Formula	Symmetry	Case	Functional	Remark	Result
orthorhombic Ba₂Pd₃O₅ (barium palladium oxide)	Cmmm, no. 65	-	OFR2	-	calculated E_gap 0.00 eV
tetragonal AgPbSeF	P4/nmm, no. 129	-	DFT (LDA)	doubtful: it includes the strain energy of another functional's geometry	formation energy -1.05 eV/atom
orthorhombic ordered Al₀.₆₂₅Ga₀.₃₇₅N	C222, no. 21	+1.5% strain along [100], no Poisson relaxation	DFT-HSE06	doubtful	mh* (harmonic average over directions) 0.731 m_0
tetragonal Sr₂CoH₅ (strontium cobalt hydride)	I4mm, no. 107	-	DFT (LDA)	without LO-TO splitting	highest Γ-point phonon frequency 1750 cm-1
trigonal Ga₇AlTe₃Se₅	P3m1, no. 156	-	MACE-MPA-0+D3(BJ) (machine-learned potential)	without LO-TO splitting	highest Γ-point phonon frequency 366 cm-1
trigonal Sn₅S₂Se₄Te₄	P3m1, no. 156	-	BEEF-vdW	-	N(E) within ~0.4 eV of EF 0.360 states/eV per atom
orthorhombic Cu₂SnS₂Te	Imm2, no. 44	-	DFT-HSE06	-	V/N 23.0 Å³ per atom
Fe3N2	I4/mmm	-	DFT-PBEsol	-	V/N 8.8 Å³ per atom
rhombohedral intermetallic V₄Cr	R-3m, no. 166	-2% strain applied along the [0001] axis	SCAN	-	N(E) within ~0.2 eV of EF 1.429 states/eV per atom
monoclinic AlGaV₂O₈ (aluminum gallium vanadium oxide)	Cm, no. 8	-	DFT-r2SCAN	-	mean first-shell distance ⟨R⟩ for the V site 1.868 Å
monoclinic C₃H₆NSb	C2/c, no. 15	pressure: 2 GPa	r2SCAN+D3(BJ)	-	maximum distance from H to its first-shell neighbors 1.086 Å; relative change in volume ΔV/V0 -12.27 %
monoclinic PbTi₃O₇ (lead titanium oxide)	P2₁/m, no. 11	-3% strain applied along the [010] axis	GFN1-xTB (tight binding)	-	energy relative to the unstrained structure 6.158 meV/atom; σ_uniaxial (tensile > 0) -6.236 GPa